Calculated properties

- trigonal Sc₂YN₃ [P-3m1, trigonal], neutral yttrium vacancy (V_Y), pure-element reservoirs, 24-atom supercell: PBEsol formation energy 8.71 eV
- beta-Ga2O3 [C2/m], Ni substituting for Ga (6-fold site), 8.33% Ni: HSE06 calculated gap between filled and empty levels 2.279 eV, net spin moment of the cell 1 μB, largest spin moment on one atom 0.884 μB
- trigonal TiZr₃SeTe₇ [P3m1, trigonal], neutral tellurium vacancy (V_Te) (site 4 of 7), 36-atom supercell: r2SCAN+D3(BJ) density of states within about 0.4 eV of the Fermi level 0.493 states/eV per atom
- hexagonal Rh₆B₂Sn₃Bi₂ [P-62m, hexagonal], iron atom occupying a rhodium lattice site (Fe_Rh), 1 in every 12 substituted: r2SCAN substitution energy 1.70 eV
- tetragonal OsK₂CsO₄ (100) [I-4m2, tetragonal], 16.0 Å thick layer: HSE06 ionization energy 3.97 eV
- Ba6IrPt2 [R-3], Cu substituting for Ir, 1 in 4: HSE06 density of states within about 0.4 eV of the Fermi level 0.565 states/eV per atom
- rhombohedral OsLi₄H₆ [R-3c, rhombohedral], neutral antisite osmium on the lithium sublattice (Os_Li) (6-fold site), pure-element reservoirs, 44-atom supercell: PBEsol formation energy 4.37 eV
- tetragonal Ni₂YbB₂C [I4/mmm, tetragonal]: r2SCAN (remark: doubtful: the average over energy may be far from the value at the Fermi level itself, and can even change the other way) density of states within about 0.4 eV of the Fermi level 1.608 states/eV per atom